crystal, space group, functional, remark, net magnetization [μB/atom]
Pt₃NiCs₂Ge₄, P1, r2SCAN meta-GGA, -, 0.0
KBa2BiI2, P-3m1, r2SCAN+rVV10, -, 0.0
Zn₂Ni₃Ta₂Cs₄As₇, Pm, r2SCAN+rVV10, -, 0.0
In(HF)(HF2)F2, P-1, optB86b-vdW, -, 0.0
BaSrCuScO3Te, P4/nmm, r2SCAN+rVV10, -, 0.0
AlCo₂Si₃, Pn-3m, r2SCAN meta-GGA, -, 0.0
ZrAg₂CaO₄, P2/c, r2SCAN meta-GGA, -, 0.0
Lu7Zr8N16, R-3m, DFT (PBEsol), -, 0.0
Sc₄KAs₃Te₂, R-3m, r2SCAN meta-GGA, -, 0.0
Co₆ScGe₆, P6/mmm, r2SCAN meta-GGA, the magnetic order is undecided, 0.0
CoI₂O₆, P3, r2SCAN+U, the magnetic order is undecided, 0.0
Pd₁₅Mn₈Ge₈H, F-43m, r2SCAN meta-GGA, -, 1.1
Ga₂Nb, Fddd, r2SCAN meta-GGA, -, 0.0
Al₃₂CoN₃₁, P-43m, r2SCAN meta-GGA, -, 0.0
UB₆O₁₂, R-3, r2SCAN+rVV10, -, 0.0
BiAuO2, P-1, r2SCANh, -, 0.0
NiPrAs₂, P4/nmm, DFT (PBEsol), 4f moments left out, 0.0
KBi3O3SIF, P21/m, r2SCAN+rVV10, -, 0.0
Mg₃Li₂F₈, P4₃2₁2, r2SCAN+rVV10, -, 0.0
IrSnZr₂Te₂, P-4m2, r2SCAN meta-GGA, -, 0.0
NiMgLi₂As₂, I-42d, r2SCAN+rVV10, -, 0.0
Ti₃MnO₈, P2, r2SCAN+U, -, 0.0
Ti₃Te₂S₄, R-3m, r2SCAN+rVV10, -, 0.0
Ba3CrO5, P4/mmm, DFT (PBEsol), the magnetic order is undecided, 0.2
Cu₃SiSe₄, I-42m, r2SCAN+rVV10, -, 0.0
Ti₁₃Pt₂N₁₂, I4/mmm, r2SCAN meta-GGA, -, 0.0
OsSeS, P213, r2SCAN+rVV10, -, 0.0
Na2Ra3HgAs2S2, P-3m1, r2SCAN meta-GGA, -, 0.0
AgCs₆I₅, P-3m1, r2SCAN+rVV10, -, 0.0
Re₄WC₃, P-6m2, r2SCAN meta-GGA, -, 0.0
Pt₂BP₇F₂₄, Pm, HSE06+D3, -, 0.0
MgCaO₂, Pmmn, r2SCAN meta-GGA, -, 0.0